Computed values

TbBiO₃ (terbium bismuth oxide) (R3c) by full matrix elements in PBEsol, on HSE06's bands → μn computed using full matrix elements 23 cm² V⁻¹ s⁻¹
SrZnI₄ (strontium zinc iodide) (Pnma) by r2SCAN+rVV10 → mean atomic volume 42.2 Å^3/atom
sodium zinc antimonide (NaZnSb) (Pbca) by r2SCAN, harmonic → lowest Γ-point optical phonon frequency (r2SCAN, negative if imaginary) 53 cm-1, largest vibrational wavenumber at the Brillouin-zone centre (r2SCAN, LO shift omitted) 217 cm-1, r2SCAN frequency of the softest cell-doubling mode (imaginary shown as negative) 40 cm-1, most negative vibrational frequency with the r2SCAN meta-GGA (0 if all frequencies are real) 0 cm-1, maximum phonon frequency (r2SCAN) 221 cm-1, ⟨ωph⟩ (r2SCAN) 127 cm-1
Ti₈C₂N (C2/m) by r2SCAN meta-GGA → formation energy -0.72 eV/atom
biphenyl (C₁₂H₁₀), (110) facet by r2SCAN+rVV10 → surface energy 0.13 J/m²
titanium diselenide (TiSe₂) (R-3m) by r2SCAN+D4 → net magnetic moment μ 0.00 μB per atom
lanthanum metaborate (LaB₃O₆) (C2), (101) facet by r2SCAN meta-GGA → ionisation energy 7.79 eV
K8Na6Cu30Au15 (P4/mmm), wavelength: 633, thickness: 10 by r2SCAN, from the optical spectrum → free-carrier plasma frequency ωp 4.00 eV
Nb₅Co₄CuAl₂Ge₃ (I-4m2) by r2SCAN meta-GGA → crystal density 7.38 g cm⁻³, E_hull (compound itself excluded from the hull) 109 meV atom⁻¹, cohesive energy 5.30 eV/atom
GaHf2(CN2)N3 (P-6m2) by r2SCAN, without spin-orbit coupling, over all directions → average electron effective mass 0.64 mₑ
Nb₂Se₉ (niobium selenide) (P-1) by HSE06 with spin-orbit coupling where it matters, at 300 K → density of states effective mass for electrons mde with the HSE06 hybrid functional 2.68 mₑ
PbV2O6 (C2/m) by r2SCAN+U, at 0 K, by one route → Ps 0 μC/cm²
Bi₂₄V₂O₄₁ (bismuth vanadium oxide) (P222) by r2SCAN, of the electrons alone, at long wavelengths → double refraction 0.050, refraction index 2.367
Ca₉In₃O₂ (calcium indium oxide) (P-3m1), (10-13) facet by r2SCAN meta-GGA → work function 2.78 eV
titanium orthosilicate (TiSiO₄) (Cmcm) by HSE06 hybrid DFT → net magnetic moment μ 0.00 μB per atom
In₃Se₄ (indium selenide) (R-3m) by r2SCAN meta-GGA → shear modulus 15 GPa, Young's modulus 39 GPa